CuIn<sub>2</sub>GeO<sub>6</sub> in P-6m2 by CHGNet 0.3.0 (machine-learned potential) → cell volume per atom 12.1 A^3/atom
AlNbO<sub>4</sub> (aluminium niobate) in Cmmm by r²SCAN → cell volume per atom 10.3 A^3/atom
Ag9InSn2 in P-6m2, -1.2% biaxial strain in the (11-20) plane by PET-OMat-S (machine-learned potential) → cell volume per atom 19.7 A^3/atom
hafnium niobium titanium silicide (HfNb<sub>2</sub>TiSi<sub>4</sub>) in R3m by r²SCAN → cell volume per atom 17.4 A^3/atom
K<sub>3</sub>NaSe<sub>2</sub>O<sub>6</sub> in P-3 by MS2 → cell volume per atom 17.3 A^3/atom
ZnGaS<sub>2</sub>Cl in P2/m by GGA-PBE → cell volume per atom 21.3 A^3/atom
La-Ir-In compound LaIrIn<sub>5</sub> in P4/mmm by GGA-PBEsol → cell volume per atom 23.6 A^3/atom
gallium aluminum arsenide (Ga<sub>2</sub>AlAs<sub>3</sub>) in Imm2, biaxially strained by -1% in the (001) plane by PBEsol+D3(BJ) → cell volume per atom 22.2 A^3/atom
Ni<sub>2</sub>GeSi in Pmn2<sub>1</sub> by vdW-DF-C09 → cell volume per atom 12.7 A^3/atom
indium gallium aluminum phosphide (In<sub>2</sub>Ga<sub>5</sub>AlP<sub>8</sub>) in P3m1, [1-100] axis strained uniaxially by +3% by GFN1-xTB (tight binding) → cell volume per atom 23.4 A^3/atom
SnC<sub>2</sub>O<sub>6</sub> in C222 by MACE-MPA-0 (machine-learned potential) (remark: doubtful: it relaxed to a cell whose proportions differ from the given one's by over 8%) → cell volume per atom 12.2 A^3/atom
Rb2NiTe2 in Immm, +2% uniaxial strain along [010] by GGA-PBE → cell volume per atom 35.3 A^3/atom